Q: What does LDA give for the neutral point defect Hg_{Te} (site 5 of 6) in Mg3Cd2HgTe6 (Cm) (36-atom cell, μ_i = μ_i(pure element)) (remark: doubtful: it includes the strain energy of another functional's geometry)?
A: The defect formation energy is 3.11 eV.

Task: estimate the MACE-MPA-0 (machine-learned potential) result for the neutral point defect Cr_{Ti} in Hf2TiCrN4 (I-4m2) (32-atom cell, μ_i = μ_i(pure element)).
Answer: defect formation energy 2.62 eV

Q: What does r2SCAN+rVV10 give for the neutral point defect V_{Pt} in TiCo2Pt (P4/mmm) (32-atom cell, μ_i = μ_i(pure element)) (remark: doubtful: the cells may be in different spin or electronic states, so their differences needn't come from the stated change)?
A: The defect formation energy is 1.21 eV.

Task: estimate the optB88-vdW result for the neutral point defect Ga_{Y} in Y2PdGa7 (P-4m2) (30-atom cell, μ_i = μ_i(pure element)) (remark: doubtful: it includes the strain energy of another functional's geometry).
Answer: defect formation energy 2.42 eV

Q: What does r2SCAN give for the neutral point defect V_{Sr} in Sr2CrTaO6 (I4/m) (30-atom cell, μ_i = μ_i(pure element)) (remark: not the ground state; doubtful: the run may have ended in a false, metastable or unconverged electronic or spin state)?
A: The defect formation energy is 7.54 eV.

Q: What does HSE06 give for a neutral O vacancy (site 1 of 4) in NaNpCO5 (Pmn21) (32-atom cell, from the pure elements) (remark: doubtful: it includes the strain energy of another functional's geometry)?
A: The defect formation energy is 4.48 eV.

Q: What does r2SCAN+rVV10 give for the neutral point defect V_{Zn} in Co3Zn (P-6m2) (Zn-rich limit, 36-atom supercell) (remark: doubtful)?
A: The defect formation energy is 1.29 eV.

Task: estimate the rev-vdW-DF2 result for a neutral Pt-on-La antisite (site 2 of 4) in La8Ru3Pt2 (P-1) (26-atom cell, from the pure elements) (remark: doubtful: it includes the strain energy of another functional's geometry).
Answer: defect formation energy 1.48 eV